compound & space group & system & theory & result \\
\hline
monoclinic C9Ge5Si2 & Pm, No. 6 & - & optB88-vdW & DOS near E_F (about ±0.4 eV) 0.171 states/eV per atom \\
tetragonal CaGe2PtSi & I4mm, No. 107 & (100) face, 13.1 Å thin film & PBEsol & workfunction 4.18 eV \\